Simulation summary

r2SCAN+rVV10 gives SnAs4Se7 in P-3m1 (on the lattice of SnSb4Se7) a wavenumber of the lowest-lying optical phonon at the Brillouin zone centre (negative if imaginary) of -109.2 1/cm. PET-OMat-S (machine-learned potential) gives InAlP2 in I-42d, tetragonal (+1.5% biaxial strain in the (001) plane) a wavenumber of the lowest-lying optical phonon at the Brillouin zone centre (negative if imaginary) of 83.05 1/cm. rVV10 gives CaAgSCl in R3m a wavenumber of the lowest-lying optical phonon at the Brillouin zone centre (negative if imaginary) of 83.17 1/cm. PET-MAD-S 1.6 (machine-learned potential) gives Ti3Mo3Ge2Si in P-62m (-1% uniaxial strain along [0001]) a wavenumber of the lowest-lying optical phonon at the Brillouin zone centre (negative if imaginary) of 130.9 1/cm. PBEsol predicts that PtCu3 in Pm-3m (+3% uniaxial strain along [110], other dimensions held) has a wavenumber of the lowest-lying optical phonon at the Brillouin zone centre (negative if imaginary) of 130.7 1/cm. optB88-vdW gives Ba2SrCa in P4mm, tetragonal a wavenumber of the lowest-lying optical phonon at the Brillouin zone centre (negative if imaginary) of 58.56 1/cm. r²SCAN gives In3Ga2P2Sb3 in C2 (-0.8% biaxial strain in the (010) plane) a wavenumber of the lowest-lying optical phonon at the Brillouin zone centre (negative if imaginary) of 61.29 1/cm. SevenNet-0 (machine-learned potential) gives Ta4CP in C2/m, monoclinic (remark: doubtful: it relaxed to a cell whose proportions differ from the given one's by over 8%) a wavenumber of the lowest-lying optical phonon at the Brillouin zone centre (negative if imaginary) of 51.23 1/cm. PET-OMat-S (machine-learned potential) predicts that Hf2LiIn in P4/mmm, tetragonal has a wavenumber of the lowest-lying optical phonon at the Brillouin zone centre (negative if imaginary) of 87.06 1/cm. MACE-MPA-0 (machine-learned potential) gives AgLa2Y in P4mm, tetragonal a wavenumber of the lowest-lying optical phonon at the Brillouin zone centre (negative if imaginary) of 51.86 1/cm. HSE06 gives Sc4As3S in Cmmm, orthorhombic (+1% biaxial strain in the (001) plane) a wavenumber of the lowest-lying optical phonon at the Brillouin zone centre (negative if imaginary) of 111.9 1/cm. MACE-MPA-0 (machine-learned potential) predicts that Cu2Sb-type MnAlGe in P4/nmm (-1% biaxial strain in the (110) plane) has a wavenumber of the lowest-lying optical phonon at the Brillouin zone centre (negative if imaginary) of 124.6 1/cm. r²SCAN gives Li2BeSnS4 in I-4, tetragonal a wavenumber of the lowest-lying optical phonon at the Brillouin zone centre (negative if imaginary) of 127.2 1/cm, an average high-frequency dielectric constant of 4.723, a long-wavelength refractive index n∞ averaged over polarisation directions of 2.173 and a Δn (ne − no) of 0.079. PBEsol predicts that WTaAl10 in P312, trigonal has a wavenumber of the lowest-lying optical phonon at the Brillouin zone centre (negative if imaginary) of 112.3 1/cm, a basal-plane resistivity due to electron-phonon scattering at 300 K of 14.82 μΩ cm, a phonon resistivity ρph parallel to c at T = 300 K of 27.26 μΩ cm, a λe-ph of 0.176 and a 300 K electron mean free path of 17.17 nm. PBEsol predicts that TiN in P-6m2 has a wavenumber of the lowest-lying optical phonon at the Brillouin zone centre (negative if imaginary) of 509.8 1/cm. PET-OMAD-S (machine-learned potential) gives TiTaNbRh in F-43m, cubic a wavenumber of the lowest-lying optical phonon at the Brillouin zone centre (negative if imaginary) of 149.0 1/cm. r²SCAN gives Y2VPO8 in I-4m2, tetragonal a wavenumber of the lowest-lying optical phonon at the Brillouin zone centre (negative if imaginary) of 98.41 1/cm, a mean phonon thermal conductivity κph at a temperature of 300 K of 9.101 W/(m K), a phonon thermal conductivity perpendicular to the c-axis at 300 K of 7.867 W/(m K), a c-axis lattice thermal conductivity at 300 K of 11.57 W/(m K) and a lattice thermal conductivity (κxx + κyy + κzz)/3 at 300 K with one isotope per element of 9.112 W/(m K). r²SCAN gives BaIn2SnO6 in R3, rhombohedral a wavenumber of the lowest-lying optical phonon at the Brillouin zone centre (negative if imaginary) of 95.95 1/cm, an average high-frequency dielectric constant of 4.314 and a long-wavelength refractive index n∞ averaged over polarisation directions of 2.077. LDA gives aluminum arsenide in P4_2/mnm, tetragonal a wavenumber of the lowest-lying optical phonon at the Brillouin zone centre (negative if imaginary) of 24.98 1/cm. PBEsol gives Ti2Ni3Al in P4/mmm, tetragonal a wavenumber of the lowest-lying optical phonon at the Brillouin zone centre (negative if imaginary) of 61.43 1/cm. PBEsol predicts that Ga4BAs5 in R3m, rhombohedral (+1% uniaxial strain along [11-20], other dimensions held) has a wavenumber of the lowest-lying optical phonon at the Brillouin zone centre (negative if imaginary) of 45.56 1/cm. rVV10 predicts that PbP2Te4 in R-3m, rhombohedral (on the lattice of PbAs2Te4) has a wavenumber of the lowest-lying optical phonon at the Brillouin zone centre (negative if imaginary) of -94.44 1/cm. PBEsol gives 3R-copper indium oxide (+3.6% shear strain between [0001] and [1-100]) a wavenumber of the lowest-lying optical phonon at the Brillouin zone centre (negative if imaginary) of 124.2 1/cm. r²SCAN gives Al5As2P3 in R3m, rhombohedral a wavenumber of the lowest-lying optical phonon at the Brillouin zone centre (negative if imaginary) of 64.30 1/cm, an average high-frequency dielectric constant of 7.660, a long-wavelength refractive index n∞ averaged over polarisation directions of 2.768 and a Δn (ne − no) of 0.000. PBEsol gives Zr2Ru3Sn in P-3m1 a wavenumber of the lowest-lying optical phonon at the Brillouin zone centre (negative if imaginary) of 158.2 1/cm. rVV10 gives C5P4 in R3c, rhombohedral (at 1 GPa) a wavenumber of the lowest-lying optical phonon at the Brillouin zone centre (negative if imaginary) of 40.05 1/cm. r²SCAN gives HfCuPd3Zn in R3m, rhombohedral a wavenumber of the lowest-lying optical phonon at the Brillouin zone centre (negative if imaginary) of -80.65 1/cm. SevenNet-0 (machine-learned potential) predicts that Ti7Cr in Cmmm, orthorhombic has a wavenumber of the lowest-lying optical phonon at the Brillouin zone centre (negative if imaginary) of 58.38 1/cm. PBEsol gives Nb5Ag in Cmmm, orthorhombic (-3% uniaxial strain along [100]) a wavenumber of the lowest-lying optical phonon at the Brillouin zone centre (negative if imaginary) of 103.9 1/cm. PET-OMat-S (machine-learned potential) predicts that tetragonal molybdenum dioxide has a wavenumber of the lowest-lying optical phonon at the Brillouin zone centre (negative if imaginary) of 167.4 1/cm. PET-OMAD-S+D3(BJ) (machine-learned potential) gives SbOCl2Br in C2/m a wavenumber of the lowest-lying optical phonon at the Brillouin zone centre (negative if imaginary) of 42.79 1/cm. r²SCAN predicts that ScAl5N6 in P3m1, trigonal has a wavenumber of the lowest-lying optical phonon at the Brillouin zone centre (negative if imaginary) of 87.76 1/cm, a mean phonon thermal conductivity κph at a temperature of 300 K of 107.0 W/(m K), a phonon thermal conductivity perpendicular to the c-axis at 300 K of 141.3 W/(m K) and a lattice thermal conductivity (κxx + κyy + κzz)/3 at 300 K with one isotope per element of 107.1 W/(m K).